compound & case & functional & remark & result \\
\hline
Ru(0001) (clean surface) & reaction Hf(NMe2)4 → C8H23HfN4* + H* (by C-H scission; Hf(NMe2)4 = tetrakis(dimethylamido)hafnium) at a full inhibitor layer of pivalic acid (bound by tBuCOOH → C5H9O2* + ½ H2; 3.8 per nm²), less one molecule per cell,, 1.57 nm² surface unit cell, gas-phase pressure of 10 Pa & transition-state theory on r²SCAN+rVV10 & not checked against measurements; the inhibitors move aside, over an unknown barrier; with estimated vibrations & Arrhenius activation energy of the reaction from the adsorbed state (250 °C) 0.60 eV; log10 of the prefactor of the reaction from the adsorbed state in s⁻¹ (250 °C) 8.6; log10 of the rate constant of the reaction from the adsorbed state in s⁻¹ (250 °C) 2.8; log10 of the reverse rate constant in s⁻¹ (250 °C) 8.1; log10 of the reaction probability per collision (250 °C) -5.9 \\
model SiOCH: methylated a-SiO$_{2}$, 2.8 Si-CH$_{3}$ nm⁻², 1.4 OH nm⁻² & reaction O-H* + MoO2Cl2 → O-MoO2Cl* + HCl at a full inhibitor layer of acetic acid (bound by AcOH + OH* → C2H3O2* + H2O; 0.7 per nm²), 1.45 nm² surface unit cell, gas-phase pressure of 10 Pa & transition-state theory on rev-vdW-DF2//r²SCAN+rVV10 & not checked against measurements; one patch of a glass that a learned potential made; the slab may have a lower form; with estimated vibrations & Arrhenius activation energy of the reaction from the adsorbed state (400 °C) 1.03 eV; log10 of the rate constant of the reaction from the adsorbed state in s⁻¹ (400 °C) 4.8; log10 of the reverse rate constant in s⁻¹ (400 °C) 8.6; Arrhenius activation energy of desorption of the gaseous product (400 °C) 0.24 eV; log10 of the rate constant of desorption of the gaseous product in s⁻¹ (400 °C) 13.1; log10 of the reaction probability per collision (400 °C) -9.4 \\
amorphous Al$_{2}$O$_{3}$ with 7.2×10¹⁴ OH/cm² & reaction [C4H10O3P]* + Mo(CO)6 → [C4H10O3P]Mo(CO)5* + CO at a full inhibitor layer of butylphosphonic acid (bound by BuPO3H2 + OH* → PC4H10O3* + H2O; 5.4 per nm²), 1.11 nm² surface unit cell, gas-phase pressure of 10 Pa & transition-state theory on rev-vdW-DF2//r²SCAN+rVV10 & not checked against measurements; a higher saddle may lie on the way; from a constrained structure, not a true saddle; one patch of a glass that a learned potential made; the constraint may raise the top; the reference layer relaxed to a lower form; the slab has a lower form; with estimated vibrations & Arrhenius activation energy of the reaction from the adsorbed state (250 °C) 2.48 eV; log10 of the rate constant of the reaction from the adsorbed state in s⁻¹ (250 °C) -11.6; log10 of the reaction probability per collision (250 °C) -25.3 \\
Mo(110) (clean surface) & reaction SiMe2(nOct)(NMe2) → C12H28NSi* + H* (by C-H scission; SiMe2(nOct)(NMe2) = (dimethylamino)dimethyl(octyl)silane), 1.54 nm² surface unit cell, gas-phase pressure of 10 Pa & transition-state theory on rev-vdW-DF2//r²SCAN+rVV10 & this method missed its lab check on sticking probabilities; crowded by its periodic images & Arrhenius activation energy of the reaction from the adsorbed state (250 °C) 0.34 eV; log10 of the rate constant of the reaction from the adsorbed state in s⁻¹ (250 °C) 9.2; log10 of the reverse rate constant in s⁻¹ (250 °C) 2.9; log10 of the reaction probability per collision (250 °C) 0.0 \\
silicon (100)-(2×1) surface in which every dimer carries one OH group and one hydrogen atom (OH always on the same side of the row) & reaction aniline → NHPh* + H* (by N-H scission, opening one of the surface's Si-Si bonds), 1.18 nm² surface unit cell, gas-phase pressure of 10 Pa & transition-state theory on rev-vdW-DF2//r²SCAN+rVV10 & this method missed its lab check on sticking probabilities; the saddle covers only part of the step & Arrhenius activation energy of the reaction from the adsorbed state (250 °C) 1.26 eV; log10 of the rate constant of the reaction from the adsorbed state in s⁻¹ (250 °C) 0.7; log10 of the reverse rate constant in s⁻¹ (250 °C) 0.3; log10 of the forward rate per site in s⁻¹, ignoring the reverse reaction (250 °C) -6.3 \\
amorphous Si3N4 with 4.3 NH2 and 4.3 NH per nm² & reaction [C2H4S2]H* + HfCl4 → [C2H4S2]HfCl3* + HCl at a full inhibitor layer of 1,2-ethanedithiol (bound by ethanedithiol + NH2* → C2H5S2* + NH3; 3.4 per nm²), less one molecule per cell,, 1.16 nm² cell, gas at 10 Pa & transition-state theory on rev-vdW-DF2//r²SCAN+rVV10 & not checked against measurements; a lower path may exist; its edge-sharing tetrahedra may be unusually reactive; one patch of a glass that a learned potential made; the reference layer relaxed to a lower form; the slab has a lower form; with estimated vibrations & Arrhenius activation energy of the reaction from the adsorbed state (250 °C) 1.30 eV; log10 of the rate constant of the reaction from the adsorbed state in s⁻¹ (250 °C) 0.6; log10 of the reverse rate constant in s⁻¹ (250 °C) 10.1; log10 of the reaction probability per collision (250 °C) -7.6 \\
Cu(111) (clean surface) & reaction Ru(EtCp)2 → C14H17Ru* + H* (by C-H scission; Ru(EtCp)2 = bis(ethylcyclopentadienyl)ruthenium) at a full inhibitor layer of pyrrole (bound by pyrrole → C4H4N* + ½ H2; 4.0 per nm²), less one molecule per cell,, 1.48 nm² surface unit cell, gas-phase pressure of 10 Pa & transition-state theory on optB88-vdW//r²SCAN+rVV10 & not checked against measurements; with estimated vibrations & Arrhenius activation energy of the reaction from the adsorbed state (250 °C) 1.67 eV; log10 of the rate constant of the reaction from the adsorbed state in s⁻¹ (250 °C) -2.3; log10 of the reverse rate constant in s⁻¹ (250 °C) 10.1; log10 of the reaction probability per collision (250 °C) -9.6 \\
W(110) (clean surface) & reaction MoCl5 → MoCl4* + Cl* at a full inhibitor layer of tris(dimethylamino)(methyl)silane (bound by SiMe(NMe2)3 → SiC5H15N2* + C2H6N*; 1.3 per nm²), 1.48 nm² surface unit cell, gas-phase pressure of 10 Pa & transition-state theory on optB88-vdW//r²SCAN+rVV10 & not checked against measurements; the inhibitors move aside, over an unknown barrier; with estimated vibrations & Arrhenius activation energy of the reaction from the adsorbed state (400 °C) 0.30 eV; log10 of the rate constant of the reaction from the adsorbed state in s⁻¹ (400 °C) 11.0; log10 of the reverse rate constant in s⁻¹ (400 °C) 12.0; log10 of the forward rate per site in s⁻¹, ignoring the reverse reaction (400 °C) 4.1 \\
pristine TiN(100) & reaction RuCp2 → C10H9Ru* + H* (by C-H scission, on the surface's metal atoms; RuCp2 = bis(cyclopentadienyl)ruthenium) at a full inhibitor layer of bis(dimethylamino)dimethylsilane (bound by SiMe2(NMe2)2 → SiC4H12N* + C2H6N*; 1.1 per nm²), less one molecule per cell,, 1.78 nm² surface unit cell, gas-phase pressure of 10 Pa & transition-state theory on rev-vdW-DF2//r²SCAN+rVV10 & not checked against measurements; an unconfirmed saddle; with estimated vibrations & Arrhenius activation energy of the reaction from the adsorbed state (250 °C) 0.84 eV; log10 of the rate constant of the reaction from the adsorbed state in s⁻¹ (250 °C) 4.7; log10 of the reaction probability per collision (250 °C) -6.0 \\
wurtzite-structure (B4) CoO(0001) with 5.7 bridging OH per nm², standing in for the native oxide of cobalt & reaction O-H* + HfCl4 → O-HfCl3* + HCl, 1.40 nm² surface unit cell, gas-phase pressure of 10 Pa & transition-state theory on rev-vdW-DF2//r²SCAN+rVV10 & this method missed its lab check on sticking probabilities; includes a rearrangement of the surface; other bonds change too; the products lie above the transition state; the saddle covers only an earlier part of the step; the saddle covers only part of the step; this method nearly closes the oxide's gap; with estimated vibrations & Arrhenius activation energy of the reaction from the adsorbed state (250 °C) 0.61 eV; log10 of the rate constant of the reaction from the adsorbed state in s⁻¹ (250 °C) 6.5 \\
amorphous HfO$_{2}$ with 6.7×10¹⁴ OH/cm² & reaction O-H* + HfCp(OMe)3 → O-Hf(C5H5)(OMe)2* + MeOH (HfCp(OMe)3 = (cyclopentadienyl)trimethoxohafnium) at a full inhibitor layer of bis(dimethylamino)dimethylsilane (bound by SiMe2(NMe2)2 + H* → SiC4H12N* + C2H7N; 1.7 per nm²), less one molecule per cell,, 1.19 nm² surface unit cell, gas-phase pressure of 10 Pa & transition-state theory on optB88-vdW//r²SCAN+rVV10 & not checked against measurements; one patch of a glass that a learned potential made; with estimated vibrations & Arrhenius activation energy of the reaction from the adsorbed state (250 °C) 0.42 eV; log10 of the rate constant of the reaction from the adsorbed state in s⁻¹ (250 °C) 9.1; log10 of the reverse rate constant in s⁻¹ (250 °C) 12.9; log10 of the reaction probability per collision (250 °C) 0.0 \\
AlN(0001), with NH2 on three in four of the top Al atoms and NH3 on the rest & reaction Ru(PhEt)(Et-chd) → Ru(PhEt)* + Et-chd (Ru(PhEt)(Et-chd) = (1-ethyl-1,4-cyclohexadiene)(ethylbenzene)ruthenium), 1.00 nm² cell, gas at 10 Pa & transition-state theory on rev-vdW-DF2//r²SCAN+rVV10 & this method missed its lab check on sticking probabilities; a lower path may exist; an upper limit; crowded by its periodic images; from a constrained structure, not a true saddle; the polar slab has an unscreened field; with estimated vibrations & Arrhenius activation energy of the reaction from the adsorbed state (250 °C) 2.22 eV; log10 of the rate constant of the reaction from the adsorbed state in s⁻¹ (250 °C) -10.9 \\
amorphous Ta$_{2}$O$_{5}$ with 4.7×10¹⁴ OH/cm² & reaction pyridine → C5H5N(H)* (in which the surface's O-H bond parts, with what it took from the surface in brackets), 1.27 nm² surface unit cell, gas-phase pressure of 10 Pa & transition-state theory on optB88-vdW//r²SCAN+rVV10 & r2SCAN+rVV10 missed its lab check on sticking probabilities; from a constrained structure, not a true saddle; one patch of a glass that a learned potential made; the slab has a lower form; with estimated vibrations & Arrhenius activation energy of the reaction from the adsorbed state (250 °C) 0.28 eV; log10 of the rate constant of the reaction from the adsorbed state in s⁻¹ (250 °C) 9.7; log10 of the forward rate per site in s⁻¹, ignoring the reverse reaction (250 °C) 4.4 \\
clean (010) surface of orthorhombic NiSi (Pnma, b < a and b < c) & reaction Ru(tmm)(CO)3 → Ru(tmm)(CO)2* + CO* (Ru(tmm)(CO)3 = tricarbonyl(trimethylenemethane)ruthenium) at a full inhibitor layer of (dimethylamino)trimethylsilane (bound by SiMe3(NMe2) → SiC5H14N* + ½ H2; 0.9 per nm²), 1.13 nm² surface unit cell, gas-phase pressure of 10 Pa & transition-state theory on r²SCAN+rVV10 & not checked against measurements; the slab has a lower form; with estimated vibrations & Arrhenius activation energy of the reaction from the adsorbed state (250 °C) 0.29 eV; log10 of the prefactor of the reaction from the adsorbed state in s⁻¹ (250 °C) 13.1; log10 of the rate constant of the reaction from the adsorbed state in s⁻¹ (250 °C) 10.3; log10 of the reverse rate constant in s⁻¹ (250 °C) 3.2; log10 of the forward rate per site in s⁻¹, ignoring the reverse reaction (250 °C) 4.2 \\
hydroxylated ($\bar{1}$11) surface of monoclinic ZrO$_{2}$, with 4.5 bridging OH groups per nm² & reaction O-H* + Hf(NMe2)4 → O-Hf(NMe2)3* + HNMe2 (Hf(NMe2)4 = tetrakis(dimethylamido)hafnium) at a full inhibitor layer of butanethiol (bound by BuSH + OH* → C4H9S* + H2O; 3.0 per nm²), less one molecule per cell,, 1.33 nm² surface unit cell, gas-phase pressure of 10 Pa & transition-state theory on optB88-vdW//r²SCAN+rVV10 & not checked against measurements; an unconfirmed saddle; with estimated vibrations & Arrhenius activation energy of the reaction from the adsorbed state (250 °C) 0.74 eV; log10 of the rate constant of the reaction from the adsorbed state in s⁻¹ (250 °C) 5.9; log10 of the reverse rate constant in s⁻¹ (250 °C) 9.2; log10 of the reaction probability per collision (250 °C) -5.3 \\